Computed values

cubic TiNbRu₂ (space group No. 225)
functional: r2SCAN
E_form: -0.54 eV/atom

rhombohedral GeBiSbTe₄ (space group No. 160), two-dimensional crystal, 1 layer
functional: rev-vdW-DF2
E_form: -0.10 eV/atom

CoPt2Ni (space group Cmmm)
functional: r2SCAN
remark: doubtful: it includes the strain energy of another functional's geometry
E_form: -0.14 eV/atom

orthorhombic Si₃Ge₂C₃ (space group No. 42)
functional: SCAN
E_form: 0.29 eV/atom

monoclinic TiPdPt₂Si₃Ge (space group No. 6)
functional: PET-OMAD-S (machine-learned potential)
E_form: -0.60 eV/atom

monoclinic ordered Hf₀.₅Ti₀.₅S₃ (space group No. 6)
functional: PET-MAD-S 1.6 (machine-learned potential)
remark: doubtful: it includes the strain energy of another functional's geometry
E_form: -1.27 eV/atom

RuNiSi2 (space group P21)
functional: WC
remark: doubtful: it includes the strain energy of another functional's geometry
E_form: -0.66 eV/atom

rhombohedral Pt₃Te₃SeS₂ (space group No. 146)
functional: PBEsol
E_form: -0.38 eV/atom

orthorhombic ordered W₀.₅Mo₀.₅O₃ (space group No. 31)
functional: r2SCAN+rVV10
E_form: -2.16 eV/atom

CoB (space group Pnma)
functional: AM05
remark: doubtful: it includes the strain energy of another functional's geometry
E_form: -0.51 eV/atom

cubic GaB₃As₄ (space group No. 215)
functional: PET-MAD-S 1.6 (machine-learned potential)
E_form: -0.02 eV/atom

Ag8S3O (space group F-43m)
functional: SevenNet-l3i5 (machine-learned potential)
E_form: -0.01 eV/atom

orthorhombic IrNiSi₂ (space group No. 26)
functional: PBE
E_form: -0.60 eV/atom

monoclinic ordered Ti₀.₅Zr₀.₅O₂ (space group No. 14)
functional: PBEsol
E_form: -3.30 eV/atom
measured: ZrTiO4 (Pbcn): formation enthalpy -2024.1 kJ/mol (298 K)

NaCu4S3O (space group P3m1)
functional: MACE-MPA-0 (machine-learned potential)
E_form: -0.42 eV/atom

cubic ordered Ta₀.₂₅Nb₀.₇₅C (space group No. 221)
functional: LDA
E_form: -0.67 eV/atom